When Ge₂Si₂V₃Zr (Pm) is calculated with DFT-PBEsol, the electronic DOS in a window of about ±0.2 eV centered on the Fermi energy is 0.849 states/eV per atom.

We ran LAK on GePb (P6₃mc) (+0.75% (112̄0) biaxial strain) and found that its electronic DOS in a window of about ±0.2 eV centered on the Fermi energy is 0.128 states/eV per atom, its E(ε) − E(0) is 0.882 meV per atom and its mean in-plane normal stress in the tension-positive convention is 0.557 GPa.

We ran DFT-PBEsol on Hf₂N₅Ti₂V (C2/m) ((001) plane strained biaxially by +2%, remaining dimensions unchanged) and found that its electronic DOS in a window of about ±0.2 eV centered on the Fermi energy is 0.405 states/eV per atom, its E(ε) − E(0) is 16.64 meV per atom and its mean in-plane normal stress in the tension-positive convention is 12.81 GPa.

When MoP (P-6m2) (+2% biaxial strain in the (0001) plane, other dimensions held) is calculated with DFT-PBEsol, the electronic DOS in a window of about ±0.2 eV centered on the Fermi energy is 0.433 states/eV per atom, the average Fermi velocity is 5.734 10⁵ m/s, the E(ε) − E(0) is 16.22 meV per atom and the mean in-plane normal stress in the tension-positive convention is 9.087 GPa.